Calculated properties

[r2SCAN meta-GGA] amorphous indium gallium zinc oxide with an atomic ratio of In:Ga:Zn = 1:2:1, O atom (neighbours Ga at 1.89 Å (which has 5 O), Ga at 1.98 Å (5 O), In at 2.16 Å (5 O); 2.41 Å from the defect) at interstitial H (charge 0; as H on metal; nearest metals Ga at 1.7 Å, Ga at 2.7 Å, In at 2.9 Å, Ga at 3.0 Å and Ga at 3.1 Å) (remark: a learned potential made the glass; this form is never the stable one in HSE06): s-projected atomic spin population (PAW sphere) = 0.003 electrons, p component of the local spin magnetization in the PAW sphere = 0.070 electrons
[HSE06 on r2SCAN geometries] Ga2O3 in the amorphous state, O atom (neighbours Ga at 1.82 Å (which has 3 O), Ga at 1.87 Å (5 O), Ga at 1.93 Å (5 O); 6.1 Å from the defect) at an O vacancy holding one H (charge 0; as H on metal; the missing O was bonded to 3 Ga; nearest metals Ga at 1.8 Å, Ga at 1.8 Å, Ga at 1.9 Å, Ga at 3.1 Å and Ga at 3.7 Å) (remark: a learned potential made the glass; this form is never the stable one in HSE06): s-projected atomic spin population (PAW sphere) = 0.007 electrons, p component of the local spin magnetization in the PAW sphere = 0.047 electrons
[LAK on r2SCAN geometries] amorphous In-Ga oxide (In:Ga = 1:5), In atom (neighbours O at 2.08, 2.09, 2.10, 2.31, 2.44 and 2.61 Å; nearest metal Ga at 3.11 Å; 6.82 Å from the defect) at an O vacancy holding one H (charge 0; as H on metal; the missing O was bonded to 3 Ga; nearest metals Ga at 1.6 Å, Ga at 1.9 Å, Ga at 2.3 Å, Ga at 3.4 Å and Ga at 3.6 Å) (remark: a learned potential made the glass; this form is never the stable one in HSE06): s-projected atomic spin population (PAW sphere) = 0.002 electrons, p component of the local spin magnetization in the PAW sphere = 0.001 electrons, n_d↑ − n_d↓ in the atom's PAW sphere = 0.000 electrons
[r2SCAN meta-GGA] gallium zinc oxide (amorphous, 2 Ga per 1 Zn), O atom (neighbours Ga at 1.90 Å (which has 4 O), Ga at 1.91 Å (3 O), Ga at 1.94 Å (4 O); 2.68 Å from the defect) at an O vacancy holding one H (charge 0; as H on metal; the missing O was bonded to 2 Ga and 1 Zn; nearest metals Zn at 1.9 Å, Ga at 2.0 Å, Ga at 2.5 Å, Ga at 2.7 Å and Ga at 3.2 Å) (remark: a learned potential made the glass; this form is never the stable one in HSE06): s-projected atomic spin population (PAW sphere) = 0.008 electrons, p component of the local spin magnetization in the PAW sphere = 0.069 electrons
[HSE06 on r2SCAN geometries] amorphous In-Ga-Zn oxide (In:Ga:Zn = 3:2:1), O atom (neighbours Ga at 1.86 Å (which has 3 O), In at 2.05 Å (6 O), In at 2.26 Å (6 O); 3.06 Å from the defect) at an O vacancy holding two H (charge +1; as H2; the missing O was bonded to 2 In, 1 Ga and 1 Zn; nearest metals Ga at 2.0 Å, Zn at 2.6 Å, In at 2.8 Å, In at 3.1 Å and In at 3.6 Å) (remark: a learned potential made the glass; it may ionize in a larger cell; this form is never the stable one in HSE06): s-projected atomic spin population (PAW sphere) = 0.008 electrons, p component of the local spin magnetization in the PAW sphere = 0.043 electrons
[r2SCAN meta-GGA] gallium zinc oxide (amorphous, 1 Ga per 5 Zn), Zn atom (neighbours O at 1.91, 1.92 and 1.97 Å; nearest metal Ga at 2.76 Å; 1.77 Å from the defect) at an O vacancy (charge +1; the missing O was bonded to 2 Ga and 1 Zn; nearest metals Ga at 1.6 Å, Zn at 1.8 Å, Ga at 2.1 Å, Zn at 3.4 Å and Zn at 3.4 Å) (remark: a learned potential made the glass; this form is never the stable one in HSE06): s-projected atomic spin population (PAW sphere) = 0.012 electrons, p component of the local spin magnetization in the PAW sphere = 0.038 electrons, n_d↑ − n_d↓ in the atom's PAW sphere = 0.029 electrons
[LAK on r2SCAN geometries] gallium zinc oxide (amorphous, 5 Ga per 1 Zn), Ga atom (neighbours O at 1.82, 1.83, 1.86 and 1.88 Å; H at 2.19 Å; nearest metal Ga at 3.01 Å; 2.19 Å from the defect) at interstitial H (charge 0; as H on metal; nearest metals Zn at 1.9 Å, Ga at 1.9 Å, Ga at 2.2 Å, Ga at 2.9 Å and Zn at 2.9 Å) (remark: a learned potential made the glass; this form is never the stable one in HSE06): s-projected atomic spin population (PAW sphere) = -0.004 electrons, p component of the local spin magnetization in the PAW sphere = -0.006 electrons, n_d↑ − n_d↓ in the atom's PAW sphere = -0.001 electrons
[LAK on r2SCAN geometries] amorphous InGaZnO4, In atom (neighbours O at 2.16, 2.18, 2.18, 2.24, 2.24 and 2.26 Å; nearest metal Ga at 2.97 Å; 2.87 Å from the defect) at interstitial H (charge 0; as H on metal; nearest metals Zn at 1.8 Å, Zn at 2.4 Å, Ga at 2.4 Å, In at 2.5 Å and In at 2.9 Å) (remark: a learned potential made the glass; this form is never the stable one in HSE06): s-projected atomic spin population (PAW sphere) = -0.002 electrons, p component of the local spin magnetization in the PAW sphere = -0.002 electrons, n_d↑ − n_d↓ in the atom's PAW sphere = -0.001 electrons